Simulation summary

Q: What does HISS give for tetragonal indium monobismuthide [P4/nmm]?
A: The calculated band gap is 0.0 eV.